Task: estimate the HSE12s+SOC result for Ba<sub>2</sub>CaMoO<sub>6</sub>(010) (space group No. 12) (film thickness 11.7 Å) (remark: doubtful: it includes the strain energy of another functional's geometry).
Answer: surface energy γ 0.95 J/m^2

Q: What does BEEF-vdW give for HgZn<sub>2</sub>O<sub>3</sub>(010) (space group No. 43) (film thickness 15.3 Å) (remark: doubtful: it includes the strain energy of another functional's geometry)?
A: The surface energy γ is 0.66 J/m^2.

Q: What does AM05 give for In<sub>2</sub>MnZr<sub>2</sub>S<sub>6</sub>(010) (space group No. 12) (film thickness 16.3 Å) (remark: not the ground state; doubtful: it includes the strain energy of another functional's geometry)?
A: The surface energy γ is 0.81 J/m^2.

Q: What does r2SCAN-L give for NbNi<sub>2</sub>Zn<sub>3</sub>(110) (space group No. 123) (film thickness 8.1 Å) (remark: doubtful: it includes the strain energy of another functional's geometry)?
A: The surface energy γ is 1.65 J/m^2.

Q: What does MACE-MPA-0 (machine-learned potential) give for MgGa<sub>2</sub>SiAs<sub>4</sub>(100) (space group No. 121) (film thickness 14.4 Å)?
A: The surface energy γ is 0.97 J/m^2.

Task: estimate the r2SCAN+rVV10 result for WRh(100) (space group No. 51) (film thickness 13.2 Å) (remark: doubtful: it includes the strain energy of another functional's geometry).
Answer: surface energy γ 2.93 J/m^2

Task: estimate the LDA result for Ir<sub>4</sub>Co<sub>5</sub>(100) (space group No. 139) (film thickness 7.7 Å) (remark: doubtful: it includes the strain energy of another functional's geometry).
Answer: surface energy γ 3.93 J/m^2

Q: What does PBEsol give for the (100) surface of KAu3Sn3 (space group Pmmn) (7.0 Å film)?
A: The surface energy γ is 0.56 J/m^2.

Q: What does LDA give for CaPd<sub>2</sub>Sb(100) (space group No. 62) (film thickness 11.3 Å) (remark: doubtful: it includes the strain energy of another functional's geometry)?
A: The surface energy γ is 1.36 J/m^2.

Q: What does r2SCAN give for SnO<sub>2</sub>(001) (space group No. 62) (film thickness 11.3 Å)?
A: The surface energy γ is 0.85 J/m^2.

Q: What does r2SCAN give for PdAl(110) (space group No. 198) (film thickness 6.9 Å)?
A: The surface energy γ is 1.82 J/m^2.

Task: estimate the r2SCAN result for CrRhAs(10-10) (space group No. 189) (film thickness 11.1 Å) (remark: not the ground state).
Answer: surface energy γ 1.48 J/m^2

Q: What does r2SCAN+D3(BJ)-ATM give for NbMo<sub>3</sub>(110) (space group No. 225) (film thickness 11.2 Å)?
A: The surface energy γ is 3.22 J/m^2.

Task: estimate the r2SCAN result for Ca<sub>2</sub>PdAu(010) (space group No. 11) (film thickness 6.7 Å).
Answer: surface energy γ 0.89 J/m^2

Q: What does r2SCAN+rVV10 give for BaCaZnP<sub>2</sub>(100) (space group No. 36) (film thickness 6.3 Å)?
A: The surface energy γ is 1.08 J/m^2.

Task: estimate the HSEsol result for Y<sub>6</sub>AlSb<sub>2</sub>(10-10) (space group No. 189) (film thickness 7.1 Å) (remark: doubtful: it includes the strain energy of another functional's geometry).
Answer: surface energy γ 0.97 J/m^2

Q: What does WC give for the (11-20) surface of Co3Ag (space group P-6m2) (7.7 Å film) (remark: doubtful: it includes the strain energy of another functional's geometry)?
A: The surface energy γ is 2.36 J/m^2.

Task: estimate the HSE06 result for Ni<sub>2</sub>B(311) (space group No. 225) (film thickness 8.7 Å) (remark: doubtful: it includes the strain energy of another functional's geometry).
Answer: surface energy γ 2.39 J/m^2

Task: estimate the r2SCAN result for the (110) surface of HfRhNiSn (space group F-43m) (4.5 Å film).
Answer: surface energy γ 1.47 J/m^2

Task: estimate the r2SCAN result for NbNi<sub>4</sub>P<sub>2</sub>(001) (space group No. 136) (film thickness 5.3 Å).
Answer: surface energy γ 2.17 J/m^2

Task: estimate the r2SCAN result for the (10-10) surface of HfRuGa (space group P-62m) (18.2 Å film).
Answer: surface energy γ 2.50 J/m^2

Q: What does r2SCAN give for SrLaSi<sub>4</sub>(100) (space group No. 119) (film thickness 4.4 Å)?
A: The surface energy γ is 1.04 J/m^2.

Task: estimate the rigid-ion Morse (force field) result for TiSiO<sub>4</sub>(10-10) (space group No. 186) (film thickness 4.8 Å).
Answer: surface energy γ 1.28 J/m^2

Task: estimate the HSEsol result for Sc<sub>3</sub>BiTe<sub>2</sub>(110) (space group No. 139) (film thickness 11.7 Å) (remark: doubtful: it includes the strain energy of another functional's geometry).
Answer: surface energy γ 0.42 J/m^2

Q: What does PBEsol give for Nb<sub>2</sub>O<sub>3</sub>(110) (space group No. 15) (film thickness 8.8 Å)?
A: The surface energy γ is 1.84 J/m^2.

Q: What does SCAN+rVV10 give for NdAsO<sub>4</sub>(001) (space group No. 88) (film thickness 5.7 Å) (remark: doubtful: it includes the strain energy of another functional's geometry)?
A: The surface energy γ is 0.99 J/m^2.

Task: estimate the r2SCAN result for TaNb<sub>2</sub>Mn<sub>3</sub>(110) (space group No. 123) (film thickness 6.4 Å).
Answer: surface energy γ 2.48 J/m^2

Task: estimate the PBEsol result for the (100) surface of Ca2SnTe3 (space group Immm) (8.9 Å film) (remark: doubtful).
Answer: surface energy γ 0.47 J/m^2

Task: estimate the HSE06 result for ZrMoO<sub>4</sub>(110) (space group No. 141) (film thickness 7.0 Å) (remark: doubtful: two programs disagree under PBEsol).
Answer: surface energy γ 1.37 J/m^2

Task: estimate the HSE06 result for D023 MgAg<sub>3</sub>(100) (film thickness 8.1 Å) (remark: doubtful: it includes the strain energy of another functional's geometry).
Answer: surface energy γ 0.94 J/m^2

Q: What does PBEsol give for LiAg<sub>3</sub>Ru<sub>2</sub>O<sub>6</sub>(010) (space group No. 12) (film thickness 13.3 Å) (remark: doubtful: the cell isn't fully relaxed)?
A: The surface energy γ is 1.36 J/m^2.

Task: estimate the SevenNet-0 (machine-learned potential) result for Sc<sub>3</sub>MnAl<sub>3</sub>Si<sub>2</sub>(10-10) (space group No. 189) (film thickness 17.1 Å) (remark: not the ground state).
Answer: surface energy γ 1.40 J/m^2